Calculated properties

Sr2InGe (P2_1/m) was studied in r2SCAN, where its elastic constant (C44) equals 32.6 GPa, its elastic constant (C55) equals 19.8 GPa, its elastic constant (C66) equals 27.5 GPa, its elastic constant (C15) equals -1.9 GPa, its elastic constant (C25) equals 1.0 GPa and its elastic constant (C35) equals 2.0 GPa. Within r²SCAN+U, CuRuTeO6 (C2/c) is found to have a mean Bader basin volume (Cu) of 9.9 Å³, a mean Bader basin volume (Ru) of 10.7 Å³, a mean Bader basin volume (Te) of 8.8 Å³ and a mean Bader basin volume (O) of 12.0 Å³. Within HSE06, SrBi2IrO6 (P21/c) is found to have a calculated least direct gap of 1.39 eV. Mo2CoB2 (Immm) was studied in r2SCAN, where its shear modulus equals 211 GPa, its Young's modulus equals 521 GPa, its Poisson ratio equals 0.23, its density equals 8.93 g/cm³, its hydrostatic bulk modulus equals 327 GPa and its universal anisotropy index equals 0.11.